According to RPBE//r2SCAN+rVV10, the reaction Zr* + 4 F* + 2 Hhfac(g) → ZrF2(hfac)2(g) + 2 HF(g) at the added Zr atom (originally bonded to 6 F) on β-ZrF4(100) with one extra ZrF4 unit (1.54 nm² cell) (remark: r2SCAN+rVV10 missed its lab check on which materials etch) has an overall reaction energy per atom removed of 0.21 eV.
At the RPBE//r2SCAN+rVV10 level, the etch reaction AlF3(s) + PMe3(g) → AlF3(PMe3)(g) of bulk AlF3 crystal (R-3c) (remark: only r2SCAN+rVV10 has a lab check's verdict) shows an overall reaction energy per atom removed of 0.50 eV.
According to HSE06-D3(BJ)//r2SCAN+rVV10, the reaction Al* + 3 F* + 2 Hacac(g) → Al vacancy + AlF(acac)2(g) + 2 HF(g) at a top Al atom (originally bonded to 3 O and 3 F) on fluorinated α-Al2O3(0001), with 15.3 F per nm² (1.37 nm² cell) (remark: r2SCAN+rVV10 missed its lab check on which materials etch) has an overall reaction energy per atom removed of 3.50 eV.